DFT results

Calculations on the etch step (*Ge)(*GeH)(*Si)SiH + HF(g) → (*Ge)(*GeH)SiHF + *SiH (HF breaking the Si-Si back bond) on Si0.5Ge0.5(100)-(2×1):H (one H per dimer atom) (Si site with initial bond lengths Si–H 1.49 Å, Si–Si 2.36 Å, Si–Ge 2.40 and 2.45 Å, cleavage of the 2.36 Å bond, 1.22 nm² surface cell) with r2SCAN+rVV10 (remark: one random arrangement of the alloy) yield a zero-point correction to the activation barrier (from the adsorbed state) of -0.13 eV, a zero-point correction to the transition-state energy (relative to the separated reactants) of -0.08 eV, a zero-point correction to the adsorption energy before reaction of 0.05 eV and a zero-point correction to the reaction energy (from the separated reactants to the product) of 0.03 eV.
Calculations on the etch step (*Si)GeCl3 → *SiCl + GeCl2(g) (GeCl2 leaving) on Si(111), with one H on each top Si atom (1.15 nm² cell) with r2SCAN+rVV10 yield a zero-point correction to the activation barrier of -0.03 eV and a zero-point correction to the reaction energy (to the separated products) of -0.04 eV.
Calculations on the reaction O-AlCl2* + OH → O-AlCl(OH)* + Cl (ligand's substitution by a radical; following O-H* + AlCl3 → O-AlCl2* + HCl; the grafted Al is bonded to one O and one OH of the surface) on α-cristobalite SiO2(101) with 4.9 single silanols per nm² (1.63 nm² cell) with r2SCAN+rVV10 (remark: an electron probably moves on adsorption; the surface has already gained unpaired spins) yield a zero-point correction to the activation barrier (from the adsorbed state) of -0.01 eV and a zero-point correction to the adsorption energy before reaction of 0.13 eV.
Calculations on the etch step (*Ge)3GeH + HF(g) + H2O(g) → (*Ge)2GeHF + *GeH + H2O(g) (HF breaking the Ge-Ge back bond, with H2O as the proton's relay) on Ge(111), with one H on each top Ge atom (1.25 nm² cell) with r2SCAN+rVV10 yield a zero-point correction to the activation barrier (from the adsorbed state) of -0.15 eV, a zero-point correction to the transition-state energy (relative to the separated reactants) of 0.00 eV, a zero-point correction to the co-adsorption energy of both molecules before reaction of 0.15 eV and a zero-point correction to the reaction energy (from the separated reactants to the separated products) of 0.01 eV.
With r2SCAN+rVV10, we obtain for the reaction N-SiHCl2* + NH3 → N-SiHCl(NH2)* + HCl (co-reactant's ligand exchange; following N-H* + SiHCl3 → N-SiHCl2* + HCl; the grafted Si is bonded to one NH of the surface) on beta-Si3N4 (0001) surface, 6.0 NH2/nm² + 6.0 NH/nm² (A = 1.50 nm² per surface cell) a zero-point correction to the activation barrier (from the adsorbed state) of -0.20 eV, a zero-point correction to the transition-state energy (relative to the separated reactants) of -0.03 eV, a zero-point correction to the adsorption energy before reaction of 0.17 eV and a zero-point correction to the reaction energy (from the separated reactants to the separated products) of -0.08 eV.
Calculations on the ligand transfer F* + TiCl4 → Cl* + TiFCl3, which hands Cl to the added Al atom (originally bonded to 5 F) on α-AlF3(01-12) with one added AlF3 unit (1.92 nm² cell) with r2SCAN+rVV10 yield a zero-point correction to the activation barrier (from the adsorbed state) of -0.03 eV, a zero-point correction to the transition-state energy (relative to the separated reactants) of 0.00 eV, a zero-point correction to the adsorption energy before reaction of 0.04 eV and a zero-point correction to the reaction energy (from the separated reactants to the separated products) of -0.01 eV.
Calculations on the etch step Cl2(g) → Cl (on 1 Hf and 1 O) + Cl (on 1 Hf) (Cl2 breaking its Cl-Cl bond) on bare monoclinic HfO2(-111) (1.31 nm² cell) with r2SCAN+rVV10 (remark: the saddle covers only a later part of the step) yield a zero-point correction to the activation barrier (from the adsorbed state) of 0.01 eV and a zero-point correction to the transition-state energy (relative to the separated reactants) of 0.04 eV.
Calculations on the reaction O-H* + SiMe2(NMe2)2 → O-SiMe2(NMe2)* + HNMe2 (first ligand exchange) on hydroxylated α-Al2O3 substrate, (0001) face, bridging OH site density 15.3 nm⁻² (A = 1.37 nm² per surface cell) with r2SCAN+rVV10 yield a zero-point correction to the activation barrier (from the adsorbed state) of -0.01 eV, a zero-point correction to the transition-state energy (relative to the separated reactants) of -0.01 eV, a zero-point correction to the adsorption energy before reaction of 0.00 eV and a zero-point correction to the reaction energy (from the separated reactants to the separated products) of 0.02 eV.
Calculations on the ligand transfer F* + AlCl(CH3)2 → Cl* + AlF(CH3)2, which hands Cl to a top Zn atom (originally bonded to 4 F and 1 O; already with 1 Cl in place of as many F) on fluorinated wurtzite ZnO(10-10), with 11.9 F per nm² (1.34 nm² cell) with r2SCAN+rVV10 (remark: the surface is metastable, as it has a lower form) yield a zero-point correction to the activation barrier (from the adsorbed state) of -0.02 eV, a zero-point correction to the transition-state energy (relative to the separated reactants) of 0.04 eV, a zero-point correction to the adsorption energy before reaction of 0.05 eV and a zero-point correction to the reaction energy (from the separated reactants to the separated products) of 0.00 eV.
With r2SCAN+rVV10, we obtain for the reaction N-AlMeCl* + H → N-AlCl(CH2)* + H2 (hydrogen abstraction by a radical; following N-H* + AlMe2Cl → N-AlMeCl* + CH4; the grafted Al is bonded to one N and one NH2 of the surface) on NH2/H-terminated AlN(10-10) (one NH2 per surface Al, one H per surface N) (in-plane supercell area of 0.93 nm²) a zero-point correction to the activation barrier (from the adsorbed state) of -0.12 eV, a zero-point correction to the transition-state energy (relative to the separated reactants) of -0.05 eV and a zero-point correction to the reaction energy (from the separated reactants to the separated products) of -0.09 eV.
Calculations on the reaction H* + H* → H2(g) (recombinative desorption) at neighbouring atoms of two dimers in one row (Si-H and Si-H) on otherwise clean Si(001)-2×1 with one Sn atom as the first atom's dimer partner (A = 2.36 nm² per surface cell) with r2SCAN+rVV10 yield a zero-point correction to the activation barrier of -0.11 eV and a zero-point correction to the reaction energy (to the separated products) of -0.16 eV.
With r2SCAN+rVV10, we obtain for the reaction O-Zr(NMe2)3* + H2O → O-Zr(NMe2)2(OH)* + HNMe2 (co-reactant's ligand exchange; following O-H* + Zr(NMe2)4 → O-Zr(NMe2)3* + HNMe2; the grafted Zr is bonded to two O of the surface) on hydroxylated monoclinic ZrO2(-111), with 4.5 bridging OH per nm² (1.33 nm² cell) a zero-point correction to the activation barrier (from the adsorbed state) of -0.10 eV, a zero-point correction to the transition-state energy (relative to the separated reactants) of 0.03 eV, a zero-point correction to the adsorption energy before reaction of 0.13 eV and a zero-point correction to the reaction energy (from the separated reactants to the separated products) of 0.06 eV.